- CoNi2N in Cmmm: DFT (r2SCAN) magnetic moment 0.00 μB per atom
- monoclinic PdGaF₇ in P2₁/c: r²SCAN+rVV10 magnetic moment 0.00 μB per atom
- tetragonal Pt₃Si in I4̄: DFT (r2SCAN) magnetic moment 0.00 μB per atom
- rhombohedral BeO (beryllium oxide) in R3m: DFT (r2SCAN) magnetic moment 0.00 μB per atom
- tetragonal Ba₇Hf₄O₁₃ in I4/mmm: DFT (r2SCAN) magnetic moment 0.00 μB per atom
- monoclinic K₁₁La₁₃N₂S₂₃ in Pm: DFT (r2SCAN) magnetic moment 0.00 μB per atom
- monoclinic Pt₃(NH₃)₂(As₂)₃ in P2₁/c: rev-vdW-DF2 magnetic moment 0.00 μB per atom
- rhombohedral HfTaB₄ in R3̄m: DFT (r2SCAN) magnetic moment 0.00 μB per atom
- orthorhombic Y₂Cu₂O₅ in Pnma: hybrid DFT (HSE06) magnetic moment 0.00 μB per atom
- cubic Ba₂HfTiO₆ in Fm3̄m: r²SCAN+U magnetic moment 0.00 μB per atom
- ZrTa3N6 in P1: DFT (r2SCAN) magnetic moment 0.00 μB per atom
- monoclinic LaBeB₃O₇ in Pc: hybrid DFT (HSE06) magnetic moment 0.00 μB per atom
- trigonal ZrTe₂ (zirconium ditelluride) in P3̄c1: r²SCAN+D4 magnetic moment 0.00 μB per atom
- orthorhombic K₄Nb₉O₁₆ in Fmm2: DFT (LDA) magnetic moment 0.00 μB per atom
- monoclinic Ni₂SnTe₃ in P2₁: DFT (r2SCAN) magnetic moment 0.00 μB per atom
- foordite tin niobate: DFT (r2SCAN) magnetic moment 0.00 μB per atom
- tetragonal MgZnSiO₄ in P4₁22: hybrid DFT (HSE06) magnetic moment 0.00 μB per atom
- GeSi4H2Cl in C2/m: r²SCAN+rVV10 magnetic moment 0.00 μB per atom
- tetragonal PtBe₁₂ in I4/mmm: DFT (r2SCAN) magnetic moment 0.00 μB per atom
- trigonal IrPd₇Sb₈ in P3̄m1: DFT (r2SCAN) magnetic moment 0.00 μB per atom
- tetragonal KCaSb in P4/nmm: r²SCAN+rVV10 magnetic moment 0.00 μB per atom
- monoclinic Si₂OCl₆ in P2₁/c: r²SCAN+rVV10 magnetic moment 0.00 μB per atom
- monoclinic Cs₂Ti₆O₆N₃ in P2₁/c: DFT (r2SCAN) magnetic moment 0.00 μB per atom
- monoclinic TlZnB₅O₁₀ in P2₁/c: DFT (r2SCAN) magnetic moment 0.00 μB per atom